Simulation summary

crystal; symmetry; case; theory; remark; result
L12 GaPu3; -; -; HSE06; not the ground state; net magnetic moment μ 4.36 Bohr magnetons per atom
CuAgLa2; -; film with its surfaces parallel to the (110) planes, t ≈ 8 Å, outermost Ag atoms replaced with Li; PBEsol; -; "average nearest-neighbour interatomic distance 3.035 Å; thickness excluding van der Waals radii 5.798 Å; d_NN between a substituted site and the rest of the film 3.329 Å"
LiNbO3-type ZnTiO3; R3c; Re substituting for Ti, 1 in 8; r2SCAN; doubtful; energy of substitution 5.89 eV
Cd6Zn4SeSTe8; P1; -; PET-MAD-S 1.6 (machine-learned potential); -; "shear sound speed (polycrystalline) 1.763 km/s; Debye temperature derived from elastic moduli 187.9 K"
Cu10Sn3; P63/m; Ni substituting for Cu (site 2 of 4), 1 in 20; r2SCAN; doubtful; energy of substitution -0.05 eV
InGa6As7; I-4m2; neutral In-on-As antisite (site 1 of 4), 28-atom cell; r2SCAN; doubtful; "M_tot per cell 0.483 μ_B; max. atomic spin moment m_s 0.064 μ_B"
Hf2SrBa2O7; I4/mmm; -; DD-r2SCANH; -; "calculated largest energy gap near the Fermi level 6.113 eV; calculated E_gap (HOMO-LUMO) 6.113 eV"
As2OS2; P1; -; OFR2; -; electron effective mass 0.41 m_0
Sn2TeS6; P-31m; ultrathin sheet, number of layers: 2; rVV10; -; ionisation energy 6.29 eV
Ni5PdPt2; R3m; Co at the Ni position (site 4 of 5), dopant: Co, 5%; PBEsol; -; "length of lattice vector a 2.633 Å; c-axis length 49.54 Å; ⟨d⟩ from the doped site to its 12 NNs 2.569 Å; volume change per atom 0.059 %"
ordered Pt2Ge0.5Si0.5; P4/mmm; neutral Si vacancy defect, supercell size: 24 atoms; r2SCAN; -; density of states within about 0.4 eV of the Fermi energy 0.327 states/eV per atom
TiAl3; R-3m; neutral Al vacancy (next to 9 Al and 3 Ti), 36-atom cell; r2SCAN; -; density of states within about 0.4 eV of the Fermi energy 0.560 states/eV per atom